Calculated properties

Calculations on BrGa₂IS₂ (No. 25) with HSE06+D3(BJ) yield a bulk modulus of 31 GPa. Calculations on SrAgO2 (C2/m) (-1.2% uniaxial strain along [001]) with DFT-PBEsol yield a cell volume per atom of 15.0 Å^3/atom. With SevenNet-0 (machine-learned potential), we obtain for BCK (No. 194) (remark: doubtful: it relaxed to a cell whose proportions differ from the given one's by over 8%) a cell volume per atom of 12.9 Å^3/atom. Calculations on BaAs (P-6m2) (on the lattice of BaSb) with DFT-r2SCAN yield a calculated band gap of 0.32 eV.